Computed values

Calculations on the (130) surface plane of post-perovskite CaO3Sn (terminated by CaO over 2 O) with r²SCAN yield a filled surface states above valence top of 0.40 eV, an empty surface states below conduction bottom of 0.47 eV and a tensile surface stress averaged over directions of 2.9 N/m.
With HSE, we obtain for N on S's site in Ag2MgSiS4 in I-4 (remark: further charges may be stable) a transition level above valence band (0/-1) of 0.60 eV and a transition level below conduction band (0/-1) of 2.33 eV.
With r2SCAN+rVV10 with HSE06 band edges, we obtain for antisite Se on the In sublattice (Se_{In}) in zinc indium selenide Zn3In2Se6 in #146 (3a position with (x, y, z) = (0, 0, 0.16)) a transition level above valence band (+1/0) of 0.73 eV, a transition level below conduction band (+1/0) of 1.16 eV, a transition level above valence band (0/-1) of 1.05 eV and a transition level below conduction band (0/-1) of 0.84 eV.
Calculations on Ba vacancy migration in BaGe4O9 in #150 (ion charge: 2, path: the easiest that leads in all three directions) with r2SCAN on a learned potential's paths yield a migration barrier in all three directions of 4.61 eV.
With r2SCAN+rVV10, we obtain for electron self-trapping in ordered Mg0.25Hg0.25Cd0.5S in #121 (remark: no self-trapped carrier was found) a trapping energy of 0.00 eV.
With r2SCAN with HSE06 band edges, we obtain for a F interstitial (F_{i}) in cadmium tin fluoride CdSnF6 in #148 (in the growth regime where the defect forms most readily) a formation energy with Fermi level in mid gap of 1.34 eV.
Calculations on the (001) surface plane of K2NiF4-type Ca2GeO4 in #139 (terminated by O over Ca, from the bulk band edges) with r²SCAN yield an electron affinity of 0.59 eV.
With HSE, we obtain for the (010) surface of Ga3BN4 in Cm (ending in Ga3BN4 over Ga3BN4, from the bulk band edges) an electron affinity of 2.24 eV.